Simulation summary

- Cu2Ga2TeSe3(001) slab [C2], terminated by Cu over Te, from the bulk band edges: HSE06 IP 5.36 eV
- SmEr3S6(30-1) slab [P21/m], terminated by S over 2 S, S and 2 S, from the bulk band edges: r2SCAN (remark: 4f levels left out) IP 6.40 eV
- C5H10CuO6(001) slab [P21], terminated by O over 2 H, from the bulk band edges: r2SCAN+rVV10 IP 6.43 eV
- BaNi(SO4)2(11-1) slab [C2/m], terminated by half a layer of BaO2 over SO, from the bulk band edges: r2SCAN+U IP 6.48 eV